DFT results

With DFT-r2SCAN, we obtain for a free-standing 2D crystal of monoclinic InGaSeTe (Cm, monoclinic) (layer number N = 1) (remark: doubtful: it includes the strain energy of another functional's geometry) a ΔE_f of -0.52 eV per atom.
With DFT-PBEsol, we obtain for the (001) face of B1 magnesium sulphide (7.8 Å thick film) an electron affinity χ of 2.91 eV.